With DFT (r2SCAN), we obtain for Co_{Zr} in orthorhombic PbZrO3 a nearest-neighbour distance d_NN of Co (neighbour: O), charge +7 of 1.81 Å, a displacement of Co from the lattice site in charge state +7 of 0.19 Å, a nearest-neighbour distance d_NN of Co (neighbour: O), charge -2 of 2.06 Å, a displacement of Co from the lattice site in charge state -2 of 0.04 Å, a nearest-neighbour distance d_NN of Co (neighbour: O), charge -5 of 1.85 Å and a displacement of Co from the lattice site in charge state -5 of 1.29 Å.